formula & symmetry & functional & result \\
\hline
Nb13Pd3 & Amm2, orthorhombic & r2SCAN & density of states at the Fermi energy 0.84 per eV per atom \\
ZnGa5Al4 & I4, tetragonal & r2SCAN & Drude plasma energy ħΩ_p 7.07 eV; root mean square (RMS) electron velocity on the Fermi surface 9.69 ×10⁵ m/s; λ × ρ_0 10.2 ×10⁻¹⁶ Ω m²; lowest free-carrier plasma energy 6.91 eV; ω_p,max 7.38 eV; product of resistivity and electron mean free path along the most favourable axis 9.42 ×10⁻¹⁶ Ω m² \\